Calculated properties

We ran G0W0@r²SCAN on Mg2Pd2Ga (Immm) and found that its hot-electron lifetime at 2 eV (G0W0) is 7.3 fs, its hot-electron inelastic mean free path at 2 eV calculated with G0W0 is 6.9 nm, its hot-electron inelastic mean free path at 5 eV calculated with G0W0 is 2.3 nm, its hot-hole lifetime at 2 eV (G0W0) is 13.4 fs and its hot-hole inelastic mean free path λh at 2 eV from one-shot GW is 5.4 nm. When Fe6CoAl (P4/mmm) is calculated with r²SCAN, from the optical spectrum, the Drude plasma frequency is 5.51 eV. We ran r²SCAN on a B4Rh5Sr2(133) slab (#69) and found that its surface energy is 1.65 J/m^2. We ran r²SCAN on B4MoSc (#51) and found that its net spin moment is 0.00 Bohr magnetons per atom. We ran an optimally tuned hybrid (PBE-based, with a spin-orbit correction) on Al2GaN3 (#8) and found that its excess of the minimum direct energy gap over Eg as predicted by the optimally tuned hybrid is 0.00 eV. We ran QSGW with the vertex on GeIn2Se (#122) and found that its fundamental gap from vertex-corrected quasiparticle self-consistent GW is 0.54 eV and its lowest direct QP bandgap (QSGW incl. vertex correction) is 0.54 eV. We ran r²SCAN on Ir2PY (#141) and found that its ΔEf is -1.10 eV/atom. When Fe10Si2Y (#71) is calculated with GGA-PBEsol, the mean spin polarization of the phonon-limited electrical conductivity is 48 %, the phonon-limited current spin polarization P, maximized over direction is 57 %, the abs(mean current spin polarization), e–ph scattering only is 48 % and the minimum eigenvalue of the electron-phonon resistivity tensor ρe-ph at room temperature is 49.00 micro-ohm cm.